Simulation summary

When CoGeSi (space group F-43m) is calculated with r²SCAN, the formation energy is -0.17 eV per atom.
When Be2Cd2STe3 (space group P-4m2) is calculated with HSE, the computed minimum direct band gap is 1.787 eV.
We ran r²SCAN on LaSc3S4 (space group Pm-3m) and found that its lattice parameter a is 5.443 Å, its mass density is 4.139 g/cc, its mean NN distance is 2.722 Å, its shortest S–neighbor distance in the first coordination shell is 2.722 Å and its longest S bond length in the first coordination shell is 2.722 Å.
We ran GGA-PBEsol on ScInAl2N4 (space group P2/m) and found that its formation energy is -1.08 eV per atom.
When KCdSbBr5Cl (space group P1) is calculated with r²SCAN, the ε(0) is 11.9.
We ran GFN1-xTB (tight binding) on zinc-blende SiGe (+1.2% (111) biaxial strain) and found that its elastic strain energy is 3.139 meV atom⁻¹ and its mean in-plane stress σ∥ (positive = tensile) is 1.788 GPa.
We ran WC on Li2PdSb (space group F-43m) and found that its average volume per atom is 15.8 Å3/atom.
When Rh2Cd3In (space group Fmmm) is calculated with r²SCAN, the formation energy is -0.29 eV per atom.
When BaLaCuSe3 (space group Cmcm) is calculated with r²SCAN, the electron effective mass m* is 0.64 m_e.
We ran DD-RSH-CAM on ZnTlAlSeTe3 (space group P1) and found that its computed minimum direct band gap is 1.360 eV.
When Sc2YGaN4 (space group R3m) is calculated with GGA-PBEsol (remark: without LO-TO splitting), the top zone-centre optical mode is 630 cm⁻¹.
We ran vdW-DF-C09 on Ta9Sn2Pb (space group C2/m) and found that its average volume per atom is 18.6 Å3/atom.
When InGaSb2O8 (space group P-1) is calculated with r²SCAN (remark: without LO-TO splitting), the top zone-centre optical mode is 788 cm⁻¹.
We ran r²SCAN on BaAgAuSiSe4 (space group C2) and found that its electron effective mass m* is 0.25 m_e.
We ran HSEsol on Sr4CoAu (space group P4/mmm) (remark: doubtful) and found that its spin polarization near the Fermi level is -6.21 %.
When SrH2 (space group Pnma) (constrained to the CaH2 lattice) is calculated with GLLB-SC, the computed electronic band gap is 5.83 eV.
We ran r²SCAN on NbSbP2O10 (space group P4mm) and found that its harmonic average of the effective mass of holes over crystal directions is 2.461 m_e and its highest zone-center phonon frequency of the computed cell is 1175 cm⁻¹.
When NiIn2 (space group Fm-3m) is calculated with WC, the average volume per atom is 19.3 Å3/atom.
We ran SevenNet-l3i5 (machine-learned potential) on K2SnHfTeSe3 (space group Pm) and found that its average volume per atom is 30.8 Å3/atom.
When Ga2AlNP2 (space group Imm2) (biaxially strained by -3% in the (001) plane, cell otherwise fixed) is calculated with N12, the computed minimum direct band gap is 0.370 eV.
When Fr2KScBr2Cl4 (space group I4/mmm) is calculated with PET-MAD-S 1.6 (machine-learned potential), the bulk modulus B is 18 GPa.
When YCuAl2 (space group Cmcm) is calculated with HSE (remark: doubtful: it includes the strain energy of another functional's geometry), the formation energy is -0.49 eV per atom.
When HfMoCu (space group P4/nmm) is calculated with r²SCAN, the minimum optical phonon frequency ω_min at the Γ point (imaginary modes negative) is 73.87 cm⁻¹.
When KYTe2 (space group R3m) is calculated with HSE, the computed minimum direct band gap is 2.874 eV.